A surface In atom (bonded to 5 O, and to Cl of the adsorbate; 1.2 Å below the adsorbate-free surface's top heavy atom) beside intact adsorbed TaCl5 on a-InGaZnO4 (6.9 OH/nm²) (surface coverage 0.86 nm⁻²) was studied in HSE06 ΔSCF on r2SCAN+rVV10 geometries (remark: its lab check passed, but had no case like this; one small patch, and a learned potential made the glass; the surface is metastable, as it has a lower form; at best metastable, as a reacted form is lower; a bond of the surface opens), where its core-level In 3d5/2 binding-energy shift (relative to the substrate's own line) equals 0.47 eV. Within r2SCAN ΔSCF on r2SCAN+rVV10 geometries, an In atom (in C5H14InO; bonded to 2 C and O, and to O of the surface) of reacted InMe2(OiPr) (turned into C5H14InO (with H from the slab, on O)) on α-cristobalite SiO2(101) with 4.9 single silanols per nm² (coverage 0.61 per nm²) (remark: not checked against measurements; other products may be lower) is found to have a core-level In 3d5/2 binding-energy shift (relative to In bonded to O and 2 C in gaseous InMe2(OiPr)) of -0.26 eV, an initial-state part of the In 3d5/2 shift (relative to In bonded to O and 2 C in gaseous InMe2(OiPr)) of 0.33 eV and a final-state (screening) part of the In 3d5/2 shift (relative to In bonded to O and 2 C in gaseous InMe2(OiPr)) of -0.59 eV. A surface In atom (bonded to 5 O, and to O of the adsorbate; 1.3 Å below the adsorbate-free surface's top heavy atom; one of 2 alike) beside reacted MoO2Cl2 (split into ClMoO2 (on In and O) and Cl (on In)) on pristine bixbyite-type In2O3(111) (surface coverage 0.56 nm⁻²) was studied in r2SCAN ΔSCF on r2SCAN+rVV10 geometries (remark: its lab check passed, but had no case like this; other products may be lower), where its core-level In 3d5/2 binding-energy shift (relative to the substrate's own line) equals 0.12 eV, its initial-state part of the In 3d5/2 shift (relative to the substrate's own line) equals 0.03 eV and its final-state (screening) part of the In 3d5/2 shift (relative to the substrate's own line) equals 0.09 eV. An In atom (in C2H6In; bonded to 2 C, and to 2 N of the surface) of reacted InMe3 (split into C2H6In (on N) and CH3 (on Si)) on amorphous Si3N4 with 4.3 NH2 and 4.3 NH per nm² (coverage 0.86 per nm²) was studied in r2SCAN ΔSCF on r2SCAN+rVV10 geometries (remark: not checked against measurements; one small patch, and a learned potential made the glass; the surface is metastable, as it has a lower form; other products may be lower), where its core-level In 3d5/2 binding-energy shift (relative to In bonded to 3 C in gaseous InMe3) equals -1.44 eV, its initial-state part of the In 3d5/2 shift (relative to In bonded to 3 C in gaseous InMe3) equals -0.24 eV and its final-state (screening) part of the In 3d5/2 shift (relative to In bonded to 3 C in gaseous InMe3) equals -1.20 eV. An In atom (in C2H6In; bonded to 2 C, and to Si of the surface) of the adsorbed product of the step Si-H* + InMe3 → Si-InMe2* + CH4 on Si(100)-(2×1), with one H on each dimer atom (coverage 0.85 per nm²) was studied in PBEsol ΔSCF on r2SCAN+rVV10 geometries (remark: not checked against measurements; the product may have lower forms), where its core-level In 3d5/2 binding-energy shift (relative to In bonded to 3 C in gaseous InMe3) equals -1.28 eV. Within r2SCAN ΔSCF on r2SCAN+rVV10 geometries, an In atom (in C2H6In; bonded to 2 C, and to 2 F of the surface) of reacted InMe3 (split into C2H6In (on F) and CH3 (on Hf)) on fluorinated (-111) facet of m-HfO2 (θ_F = 18.3 nm⁻²) (surface coverage 0.76 nm⁻²) (remark: not checked against measurements; the surface is metastable, as it has a lower form; other products may be lower) is found to have a core-level In 3d5/2 binding-energy shift (relative to In bonded to 3 C in gaseous InMe3) of 1.63 eV, an initial-state part of the In 3d5/2 shift (relative to In bonded to 3 C in gaseous InMe3) of 2.45 eV and a final-state (screening) part of the In 3d5/2 shift (relative to In bonded to 3 C in gaseous InMe3) of -0.82 eV. Within PBEsol ΔSCF on r2SCAN+rVV10 geometries, a surface In atom (bonded to 3 P, and to O of the adsorbate; 2.3 Å below the adsorbate-free surface's top heavy atom; one of 2 alike) beside reacted O3 (split into 3 × O (on In and P)) on pristine InP (110) facet (surface coverage 0.68 nm⁻²) (remark: its lab check passed, but had no case like this; other products may be lower) is found to have a core-level In 3d5/2 binding-energy shift (relative to the substrate's own line) of 0.05 eV.